Simulation summary

r2SCAN run on amorphous oxide of In and Zn in the atomic ratio 2:1, In atom (with a share of the trapped electrons; neighbours O at 2.04, 2.19 and 2.51 Å; nearest metal In at 2.88 Å; 2.97 Å from the defect) at an O vacancy holding one H (charge -1; as H on metal; the missing O was bonded to 3 In; nearest metals In at 1.8 Å, In at 2.0 Å, In at 3.0 Å, In at 3.5 Å and Zn at 3.5 Å) (remark: such values missed their lab check, which had only other elements; a learned potential made the glass; it may ionize in a larger cell; metals trap two of the electrons, and in HSE06 such forms are almost never as stable as charge +1; includes a lasting rearrangement of the glass) finished: ¹¹⁵In quadrupolar coupling constant C_Q = -493 MHz, electric field gradient asymmetry parameter = 0.82
LAK on r2SCAN geometries run on amorphous oxide of In and Zn in the atomic ratio 5:1, In atom (bonded to 5 O at 2.06 to 2.21 Å) (the higher in coupling of 2 such), defect-free, melt-quenched sample 5 (remark: such values missed their lab check, which had only other elements; a learned potential made the glass) finished: ¹¹⁵In quadrupolar coupling constant C_Q = 220 MHz
r2SCAN run on amorphous phase of In-Ga-Zn-O with 10:1:1 cation stoichiometry, In atom (bonded to 6 O; 2.70 Å from the defect) at an O vacancy holding two H (charge +2; as one H on metal and a hydroxyl; the missing O was bonded to 2 Ga and 1 Zn; nearest metals Ga at 1.8 Å, Zn at 1.9 Å, Ga at 2.8 Å, Ga at 3.2 Å and In at 3.5 Å) (remark: such values missed their lab check, which had only other elements; a learned potential made the glass) finished: ¹¹⁵In quadrupolar coupling constant C_Q = -376 MHz, electric field gradient asymmetry parameter = 0.68
r2SCAN with semicore states run on amorphous oxide of In and Zn in the atomic ratio 1:1, In atom (bonded to 6 O at 2.10 to 2.27 Å), defect-free, melt-quenched sample 5 (remark: such values missed their lab check, which had only other elements; a learned potential made the glass) finished: ¹¹⁵In quadrupolar coupling constant C_Q = -121 MHz
LAK on r2SCAN geometries run on amorphous oxide of In and Ga in the atomic ratio 3:1, In atom (bonded to 6 O; 3.42 Å from the defect) at an O vacancy holding two H (charge 0; as two H on metals; the missing O was bonded to 3 In and 1 Ga; nearest metals Ga at 2.1 Å, In at 2.2 Å, In at 2.2 Å, In at 2.3 Å and In at 3.6 Å) (remark: such values missed their lab check, which had only other elements; a learned potential made the glass) finished: ¹¹⁵In quadrupolar coupling constant C_Q = 255 MHz
LAK on r2SCAN geometries run on amorphous In-Ga-Zn oxide (In:Ga:Zn = 2:3:1), In atom (bonded to 5 O; 3.11 Å from the defect) at interstitial H (charge +1; as a hydroxyl; nearest metals Ga at 2.4 Å, Ga at 2.5 Å, In at 2.7 Å, Ga at 2.9 Å and Ga at 3.0 Å) (remark: such values missed their lab check, which had only other elements; a learned potential made the glass) finished: ¹¹⁵In quadrupolar coupling constant C_Q = 199 MHz
HSE06 on r2SCAN geometries run on a-In2O3, In atom (bonded to 5 O; 3.99 Å from the defect) at interstitial H (charge +1; as a hydroxyl; nearest metals In at 2.4 Å, In at 2.7 Å, In at 2.7 Å, In at 2.8 Å and In at 2.8 Å) (remark: such values missed their lab check, which had only other elements; a learned potential made the glass) finished: ¹¹⁵In quadrupolar coupling constant C_Q = -166 MHz
r2SCAN run on amorphous phase of In-Ga-Zn-O with 3:2:1 cation stoichiometry, In atom (bonded to 5 O and 1 H; to 5 O without the defect; 1.93 Å from the defect) at interstitial H (charge -1; as H on metal; nearest metals In at 1.8 Å, In at 1.9 Å, Ga at 2.9 Å, Ga at 3.0 Å and Ga at 3.1 Å) (remark: such values missed their lab check, which had only other elements; a learned potential made the glass; usually not the lowest form at this charge; includes a lasting rearrangement of the glass) finished: ¹¹⁵In quadrupolar coupling constant C_Q = 200 MHz, electric field gradient asymmetry parameter = 0.18